When Rb2BaZn2S4 (space group P1) is calculated with r2SCAN meta-GGA (remark: doubtful), the directional harmonic mean hole mass ⟨1/m_h*⟩⁻¹ is 0.913 m_e.
When LiNbO3-type zinc tin trioxide (+1.5% (11-20) biaxial strain, out-of-plane dimension fixed) is calculated with DFT (PBEsol), the directional harmonic mean hole mass ⟨1/m_h*⟩⁻¹ is 2.266 m_e, the strain-induced change in total energy is 5.656 meV/atom and the average in-plane stress (tensile positive) is 5.603 GPa.
When Mg5ZnSTe5 (space group P3m1) is calculated with PBEsol+U+SOC, the directional harmonic mean hole mass ⟨1/m_h*⟩⁻¹ is 0.329 m_e.
When Ga2Se3 (gallium sesquiselenide) (space group P6_1) is calculated with DFT (PBEsol), the directional harmonic mean hole mass ⟨1/m_h*⟩⁻¹ is 0.397 m_e.
When Zn2GaBiO6 (space group R3) is calculated with DFT (PBEsol) (remark: doubtful: the gap is so narrow that the bands may be inverted), the directional harmonic mean hole mass ⟨1/m_h*⟩⁻¹ is 2.304 m_e.
We ran AM05 on Rb3KCu2Sb2 (space group Pm) and found that its directional harmonic mean hole mass ⟨1/m_h*⟩⁻¹ is 1.768 m_e.
We ran HSE06 hybrid DFT on Ba2Ca2SbBiS (space group I4mm) (remark: doubtful) and found that its directional harmonic mean hole mass ⟨1/m_h*⟩⁻¹ is 0.262 m_e.
We ran r2SCAN meta-GGA on MgAlInPbO6 (space group R3) (remark: doubtful) and found that its directional harmonic mean hole mass ⟨1/m_h*⟩⁻¹ is 2.063 m_e.